Crystal, Symmetry, Case, Theory, Remark, Intrinsic resistivity at 300 K [micro-ohm cm]
Zr3Nb2TiN6, P3m1, -, r²SCAN, doubtful, 89.6
Ir₂RhCu, Pmm2, lattice parameters set to Ir₂RhPt values, GGA-PBEsol, -, 16.3
NiCu₂Al, I4/mmm, -, r²SCAN, -, 6.3
Ti₃Ru, Cmcm, -, GGA-PBEsol, -, 36.0
Mo₄InGeC₂, P-6m2, -, GGA-PBEsol, -, 32.6
NiAl₅, C2/m, -, r²SCAN, -, 7.2
Ti₄RuAlC₂, P-6m2, -, GGA-PBEsol, -, 59.3
CaCu2Zn3, P6/mmm, -, r²SCAN, -, 9.2
IrPt₂, P-3m1, -, r²SCAN, -, 11.0
Ru₅Pt₃, Amm2, -, r²SCAN, -, 23.5
TaZnAl, P4/nmm, -, GGA-PBEsol, -, 22.0
Al₂Rh, C2/m, -, r²SCAN, -, 32.4
Sr₃ZnMg₃Si₂, P-62m, lattice parameters set to Sr₃ZnAl₃Si₂ values, r²SCAN, -, 59.0
LaZnGa₂, R-3m, -, r²SCAN, -, 27.5
CaYSe₂, R-3m, -, GGA-PBEsol, -, 24.9
LuZrGe, P4/nmm, -, r²SCAN, -, 44.3